Relaxed structures from a DFT study of these cases:
- solid Mn(C4H11NO)(acac)2 (C4H11NO has SMILES CN(C)CCO); molecular crystal
- gaseous Mn(C4H11NO)(acac)2 (C4H11NO has SMILES CN(C)CCO)

They can include metastable forms, forms that only their symmetry keeps from distorting, and reference structures, such as a clean host or a free molecule. Many lattices were held, and may come from another functional.

The crystal (MnC14H25NO5, net moment 10 μB), relaxed in rev-vdW-DF2 with the lattice free:
{"group": "P-1", "cell": {"a": 7.517, "b": 10.629, "c": 11.662, "alpha": 105.17, "beta": 102.47, "gamma": 99.0}, "sites": [["C", "2i", 0.0045, 0.2822, 0.9198], ["C", "2i", 0.0926, 0.226, 0.1192], ["C", "2i", 0.1074, 0.3217, 0.0546], ["C", "2i", 0.1487, 0.1385, 0.3015], ["C", "2i", 0.1778, 0.2496, 0.2446], ["C", "2i", 0.1801, 0.858, 0.4625], ["C", "2i", 0.1814, 0.4938, 0.7022], ["C", "2i", 0.1865, 0.4586, 0.5687], ["C", "2i", 0.2984, 0.7878, 0.3883], ["C", "2i", 0.3632, 0.5958, 0.9143], ["C", "2i", 0.3685, 0.0876, 0.7885], ["C", "2i", 0.3784, 0.7177, 0.7689], ["C", "2i", 0.4155, 0.8636, 0.3392], ["C", "2i", 0.4798, 0.1858, 0.7423], ["H", "2i", 0.0062, 0.1261, 0.0673], ["H", "2i", 0.0316, 0.8227, 0.409], ["H", "2i", 0.0549, 0.1586, 0.3618], ["H", "2i", 0.0583, 0.3829, 0.5117], ["H", "2i", 0.0593, 0.5379, 0.7133], ["H", "2i", 0.0671, 0.639, 0.0976], ["H", "2i", 0.0879, 0.0399, 0.2321], ["H", "2i", 0.0976, 0.8142, 0.1119], ["H", "2i", 0.1076, 0.2755, 0.8649], ["H", "2i", 0.1642, 0.4017, 0.7293], ["H", "2i", 0.192, 0.5458, 0.5337], ["H", "2i", 0.1921, 0.8299, 0.548], ["H", "2i", 0.218, 0.0829, 0.7546], ["H", "2i", 0.2197, 0.9675, 0.4862], ["H", "2i", 0.2516, 0.6434, 0.9419], ["H", "2i", 0.259, 0.7617, 0.7879], ["H", "2i", 0.2829, 0.1366, 0.3612], ["H", "2i", 0.3437, 0.4963, 0.9269], ["H", "2i", 0.3479, 0.3845, 0.4687], ["H", "2i", 0.3854, 0.7126, 0.6746], ["H", "2i", 0.3928, 0.9863, 0.7584], ["H", "2i", 0.4044, 0.1235, 0.8901], ["H", "2i", 0.4206, 0.9706, 0.3635], ["H", "2i", 0.4911, 0.2164, 0.1662], ["H", "2i", 0.4994, 0.6563, 0.9753], ["Mn", "2i", 0.4126, 0.53, 0.2709], ["N", "2i", 0.3586, 0.584, 0.7851], ["O", "2i", 0.2053, 0.4414, 0.1029], ["O", "2i", 0.2789, 0.6623, 0.3736], ["O", "2i", 0.2812, 0.363, 0.3183], ["O", "2i", 0.3487, 0.4052, 0.5582], ["O", "2i", 0.4707, 0.3081, 0.7825]]}

A free molecule (14 C, 25 H, 1 Mn, 1 N and 5 O atoms, net moment 5 μB), relaxed in rev-vdW-DF2:
46
pbc="F F F"
H 4.221 -0.819 -0.789
H -1.484 2.4 3.699
H -0.203 1.634 -1.709
H 2.992 1.216 -3.322
H 4.437 0.928 -2.299
H 3.294 2.254 -1.919
H 3.229 -2.475 1.996
H 4.349 -2.655 0.608
H 2.853 -3.64 0.719
H 1.904 2.91 3.235
H 0.404 3.737 3.772
H 1.084 4.032 2.139
H -4.109 0.655 2.366
H -3.344 -0.493 3.477
H -3.467 1.237 3.934
H -1.313 0.694 -3.28
H -2.773 1.511 -2.676
H 0.209 -2.494 -1.971
H -0.062 -1.03 -2.933
H -1.187 -2.428 -3.106
H -2.552 -2.018 0.306
H -1.15 -3.036 -0.124
H -2.612 -3.055 -1.171
H -3.085 -0.167 -0.916
H -3.088 -0.927 -2.54
O 1.267 0.558 -1.431
O 1.229 -1.584 0.453
O 0.693 1.518 1.344
O -1.708 -0.04 1.446
C 3.141 -0.707 -0.686
C -1.13 1.798 2.863
C 2.53 0.319 -1.429
C 2.484 -1.595 0.194
C 0.133 2.123 2.321
C -1.968 0.762 2.415
O -1.14 1.6 -1.402
C 3.379 1.22 -2.291
C 3.294 -2.65 0.91
C 0.914 3.272 2.918
C -3.297 0.541 3.102
C -1.916 0.883 -2.377
C -0.567 -1.842 -2.395
C -1.965 -2.42 -0.53
C -2.452 -0.413 -1.784
N -1.386 -1.306 -1.298
Mn -0.08 -0.01 0.162

A free molecule (14 C, 25 H, 1 Mn, 1 N and 5 O atoms, net moment 5 μB), relaxed in rev-vdW-DF2:
46
pbc="F F F"
H -0.931 3.459 -2.569
H 3.368 -0.181 3.227
H -1.8 0.331 1.431
H -3.569 2.898 -0.391
H -2.626 4.207 -1.175
H -2.321 3.753 0.531
H 2.078 2.182 -3.483
H 0.638 2.978 -4.195
H 0.949 1.23 -4.455
H 2.808 3.117 2.343
H 3.205 2.069 3.746
H 1.542 2.695 3.505
H 2.357 -3.347 2.421
H 3.638 -2.997 1.249
H 3.807 -2.433 2.943
H -3.215 -1.182 0.888
H -2.627 -2.159 2.253
H -1.668 -0.907 -2.536
H -2.759 -0.672 -1.159
H -2.732 -2.26 -2.012
H 0.682 -3.066 -0.848
H 0.289 -2.21 -2.365
H -0.679 -3.647 -1.883
H -0.692 -2.944 0.967
H -2.23 -3.376 0.152
O -1.486 1.288 -0.118
O 0.61 0.58 -1.924
O 1.192 1.349 1.23
O 1.559 -1.444 0.734
C -0.758 2.542 -2.005
C 2.645 -0.132 2.412
C -1.556 2.329 -0.867
C 0.257 1.681 -2.477
C 2.053 1.121 2.148
C 2.381 -1.323 1.714
O -1.449 -0.517 1.792
C -2.576 3.368 -0.469
C 1.013 2.056 -3.731
C 2.44 2.311 2.996
C 3.099 -2.59 2.119
C -2.307 -1.588 1.365
C -2.117 -1.403 -1.665
C -0.136 -2.753 -1.509
C -1.56 -2.53 0.429
N -1.04 -1.854 -0.772
Mn 0.224 -0.029 0.012
